{"compound": "TiFe₂Pb", "space_group": "Fm3̄m", "method": "PET-OMat-S (machine-learned potential)", "bulk modulus [GPa]": 152}